{"formula": "Si0.5Ge0.5(100), with OH on each dimer's Si and H on its Ge, on alternate sides of the row", "case": "reaction O-H* + MoO2Cl2 → O-MoO2Cl* + HCl (first ligand exchange), 1.22 nm² cell", "xc": "HSE06-D3(BJ)//r2SCAN+rVV10 with a ωB97M-V cluster correction", "remark": "not checked against measurements; one random arrangement of the alloy", "E_ads before reaction (negative = bound) [eV]": -1.04, "energy of reaction between isolated reactants and isolated products [eV]": -0.64, "ΔE_rxn from the separated reactants to the adsorbed products, prior to desorption [eV]": -1.06, "product desorption energy [eV]": 0.42}
{"formula": "Si(100)-(2×1), with one H on each dimer atom", "case": "etch step (*Si)2(*SiH)GeH + HCl(g) → (*Si)2GeHCl + *SiH2 (HCl breaking the Ge-Si dimer bond; Ge in place of the reacting Si atom), 1.18 nm² cell", "xc": "ωB97M-V//r2SCAN+rVV10", "remark": "not checked against measurements", "E_ads before reaction (negative = bound) [eV]": -0.15, "reaction energy with the separated reactants as the zero of energy [eV]": -0.64}
{"formula": "hydroxylated (101) surface of α-cristobalite SiO2 with 4.9 single silanol groups nm⁻²", "case": "etch step (*O)3SiF + H2O(g) → (*O)2SiF(OH) + *OH (H2O breaking the Si-O back bond), cell area 1.63 nm²", "xc": "HSE06-D3(BJ)//r2SCAN+rVV10", "remark": "not checked against measurements", "E_ads before reaction (negative = bound) [eV]": -0.66, "reaction energy with the separated reactants as the zero of energy [eV]": 0.54, "ΔE (separated reactants → product, best site) [eV]": -0.07}
{"formula": "hydrogen-passivated (2×1) reconstruction of the germanium (001) surface, outside the reaction site", "case": "reaction PH2C(CH3)3(g) → PHC(CH3)3* + H* (dissociative adsorption) at the two atoms of one dimer (bare Ge and bare Ge), surface supercell of 2.56 nm²", "xc": "rev-vdW-DF2//r2SCAN+rVV10", "remark": "not checked against measurements", "E_ads before reaction (negative = bound) [eV]": -1.27, "reaction energy with the separated reactants as the zero of energy, to the product [eV]": -1.51}